r2SCAN shifted to the HSE06 gap predicts that monoclinic Pb8O5(AsO4)2 (C2/m) has a n(0) of 2.19, an electronic dielectric constant of 4.78, a n at 589 nm of 2.28, a long-wavelength refractive-index anisotropy of 0.034, a Δn(589 nm) of 0.044 and an Abbe number Vd of 16.
r2SCAN meta-GGA predicts that tetragonal Sr4PdPt (I41/amd) has a modulus of elasticity in shear of 12.8 GPa, an E-modulus of 34.0 GPa, a Poisson's ratio ν of 0.33, a density ρ of 5.34 g/cm^3, an inverse volume compressibility of 33.3 GPa and a universal anisotropy index (5G_V/GR + KV/KR − 6) of 5.2.